Calculated properties

At the harmonic transition-state theory on optB88-vdW//rev-vdW-DF2 level, the reaction Mo((CH3)3CN)2(N(CH3)2)2* → Mo(CH3C(CH2)(CH3)N)((CH3)3CN)(N(CH3)2)2* + H* on Mo(110) precovered with 2.3 (CH3)3CN per nm² (cell cross-section 1.75 nm^2) (remark: the same calculation in rev-vdW-DF2 missed its lab check on clean surfaces' barriers; may be too fast, as any rise to the separated fragments isn't counted) shows a log10 kf(200 °C) in s⁻¹ of 7.7, a log10 kf(300 °C) in s⁻¹ of 8.7, a log10 kf(400 °C) in s⁻¹ of 9.3 and a log10 γ (reaction probability per gas-phase collision with the surface, no blocking by the layer, 300 °C) of -0.6.
At the harmonic transition-state theory on RPBE//rev-vdW-DF2 level, decomposition of adsorbed CHCHCO to adsorbed C2H2 and adsorbed CO on the Rh(211) surface shows a log10 kf(200 °C) in s⁻¹ of 8.6, a log10 kf(300 °C) in s⁻¹ of 9.4, a log10 kf(400 °C) in s⁻¹ of 10.0 and a log10 of the backward rate constant in site⁻¹ s⁻¹ at 300 °C and unit coverages of -1.6.
According to harmonic transition-state theory on rev-vdW-DF2, the bond scission of adsorbed CHC(O)O that gives CC(O)O* and H* on ruthenium (10-15) (remark: this method missed its lab check on barriers) has a log10 kf(200 °C) in s⁻¹ of 11.5, a log10 kf(300 °C) in s⁻¹ of 11.8, a log10 kf(400 °C) in s⁻¹ of 12.1 and a log10 of the backward rate constant in site⁻¹ s⁻¹ at 300 °C and unit coverages of 5.2.
At the harmonic transition-state theory on optB88-vdW//rev-vdW-DF2 level, the reaction of adsorbed HF with adsorbed O to form adsorbed OH and adsorbed F on iridium (111) (remark: the same calculation in rev-vdW-DF2 missed its lab check on barriers) shows a log₁₀(k1/s⁻¹), forward step, per site with θ = 1 for each adsorbed reactant, T = 200 °C of 9.4, a log₁₀(k1/s⁻¹), forward step, per site with θ = 1 for each adsorbed reactant, T = 300 °C of 9.8 and a log₁₀(k1/s⁻¹), forward step, per site with θ = 1 for each adsorbed reactant, T = 400 °C of 9.9.
At the harmonic transition-state theory on RPBE//rev-vdW-DF2 level, *CH2CH → *CH2 + *CH on the Si-terminated (10-12) facet of NbSi2 (remark: the barrier may be far too high, as the path may not begin at the reactant's lowest pose) shows a log10 kf(200 °C) in s⁻¹ of 4.0, a log10 kf(300 °C) in s⁻¹ of 5.6, a log10 kf(400 °C) in s⁻¹ of 6.7 and a log10 of the backward rate constant in site⁻¹ s⁻¹ at 300 °C and unit coverages of 4.0.
According to harmonic transition-state theory on r2SCAN+rVV10//rev-vdW-DF2, the decomposition of chemisorbed or physisorbed CH3NH to surface-bound CH2NH and H on Al/Rh-terminated RhAl(110) (remark: the same calculation in rev-vdW-DF2 missed its lab check on barriers) has a log10 kf(200 °C) in s⁻¹ of 5.9, a log10 kf(300 °C) in s⁻¹ of 7.1, a log10 kf(400 °C) in s⁻¹ of 7.9 and a log10 of the backward rate constant in site⁻¹ s⁻¹ at 300 °C and unit coverages of 7.3.
At the harmonic transition-state theory on optB88-vdW//rev-vdW-DF2 level, the reaction SiCl2OC(CH3)(CHC(CH3)(O))* → SiClOC(CH3)(CHC(CH3)(O))* + Cl* on Ni/Si-terminated NiSi(111) (remark: the same calculation in rev-vdW-DF2 missed its lab check on barriers; the surface itself rearranges) shows a log10 kf(200 °C) in s⁻¹ of 5.7, a log10 kf(300 °C) in s⁻¹ of 6.9, a log10 kf(400 °C) in s⁻¹ of 7.8 and a log10 of the backward rate constant in site⁻¹ s⁻¹ at 300 °C and unit coverages of 4.8.
At the harmonic transition-state theory on optB88-vdW//rev-vdW-DF2 level, the reaction Al(CH3CH(CH2)CH3)2(Cp)* → Al(CH3CH(CH2)CH3)2* + (Cp)* on Al/Ni-terminated NiAl(110) (remark: the same calculation in rev-vdW-DF2 missed its lab check on barriers; no saddle, as the path falls straight to the products) shows a log10 kf(200 °C) in s⁻¹ of 11.3, a log10 kf(300 °C) in s⁻¹ of 11.4, a log10 kf(400 °C) in s⁻¹ of 11.5, a log10 of the backward rate constant in site⁻¹ s⁻¹ at 300 °C and unit coverages of 6.4 and a log₁₀ of the surface reaction probability per collision from the gas phase at 300 °C of 0.0.
At the harmonic transition-state theory on optB88-vdW//rev-vdW-DF2 level, the fragmentation of adsorbed CH3CH into CH3 and CH adspecies on Si-terminated TiSi2(111), Strukturbericht C54 (remark: the same calculation in rev-vdW-DF2 missed its lab check on barriers) shows a log10 kf(200 °C) in s⁻¹ of -4.4, a log10 kf(300 °C) in s⁻¹ of -1.2, a log10 kf(400 °C) in s⁻¹ of 1.0 and a log10 of the backward rate constant in site⁻¹ s⁻¹ at 300 °C and unit coverages of -2.9.
At the harmonic transition-state theory on rev-vdW-DF2 level, *Mo(NH)(OH) → *Mo(OH) + *NH on β-Mo2N(001) (Mo/N-terminated) (remark: this method missed its lab check on barriers) shows a log10 kf(200 °C) in s⁻¹ of -0.8, a log10 kf(300 °C) in s⁻¹ of 1.8, a log10 kf(400 °C) in s⁻¹ of 3.7 and a log10 of the backward rate constant in site⁻¹ s⁻¹ at 300 °C and unit coverages of 6.6.
At the harmonic transition-state theory on rev-vdW-DF2 level, the reaction AlH3(N(CH3)3)* → AlH3* + N(CH3)3* on Al-terminated θ-CuAl2(001) precovered with 15.7 Al per nm² (cell cross-section 1.46 nm^2) (remark: this method missed its lab check on clean surfaces' barriers; the barrier may be too high, as the path starts above the reactants' lowest state; only an estimate, as no saddle converged; may be too fast, as any rise to the separated fragments isn't counted) shows a log10 kf(200 °C) in s⁻¹ of 5.2, a log10 kf(300 °C) in s⁻¹ of 6.5, a log10 kf(400 °C) in s⁻¹ of 7.5 and a log₁₀ of the surface reaction probability per collision from the gas phase at 300 °C of -1.2.
At the harmonic transition-state theory on rev-vdW-DF2 level, the reaction Al(MeCp)Cl* → Al(MeCp)* + Cl* on Al/Sc-terminated Al3Sc(111) (remark: this method missed its lab check on barriers) shows a log10 kf(200 °C) in s⁻¹ of 11.9, a log10 kf(300 °C) in s⁻¹ of 12.1, a log10 kf(400 °C) in s⁻¹ of 12.2 and a log10 of the backward rate constant in site⁻¹ s⁻¹ at 300 °C and unit coverages of 10.5.
At the harmonic transition-state theory on rev-vdW-DF2 level, the reaction CHNCH* → HCN* + CH* on Si-terminated tetragonal MoSi2(112) (remark: this method missed its lab check on barriers; the surface itself rearranges) shows a log10 kf(200 °C) in s⁻¹ of 1.1, a log10 kf(300 °C) in s⁻¹ of 3.2, a log10 kf(400 °C) in s⁻¹ of 4.6 and a log10 of the backward rate constant in site⁻¹ s⁻¹ at 300 °C and unit coverages of -5.0.
At the harmonic transition-state theory on optB88-vdW//rev-vdW-DF2 level, the reaction WHCp2* → WCp2* + H* on W(110) (remark: the same calculation in rev-vdW-DF2 missed its lab check on barriers) shows a log10 kf(200 °C) in s⁻¹ of 11.6, a log10 kf(300 °C) in s⁻¹ of 11.9, a log10 kf(400 °C) in s⁻¹ of 12.0 and a log10 of the backward rate constant in site⁻¹ s⁻¹ at 300 °C and unit coverages of 10.5.
According to harmonic transition-state theory on RPBE//rev-vdW-DF2, the reaction cyclo[CH(Si)CHCHCHCH]* → (Cp)* + Si* on Sc/Si-terminated ScSi(010) (axes c < a < b) (remark: the saddle has no imaginary mode on a rigid slab) has a log10 kf(200 °C) in s⁻¹ of 9.5, a log10 kf(300 °C) in s⁻¹ of 10.0 and a log10 kf(400 °C) in s⁻¹ of 10.3.
According to harmonic transition-state theory on r2SCAN+rVV10//rev-vdW-DF2, dissociation of adsorbed SiHF2 into adsorbed SiHF and an adsorbed F atom on Si-terminated PtSi(011) (axes b < a < c) (remark: the same calculation in rev-vdW-DF2 missed its lab check on barriers) has a log10 kf(200 °C) in s⁻¹ of 5.4, a log10 kf(300 °C) in s⁻¹ of 6.6, a log10 kf(400 °C) in s⁻¹ of 7.4 and a log10 of the backward rate constant in site⁻¹ s⁻¹ at 300 °C and unit coverages of 5.2.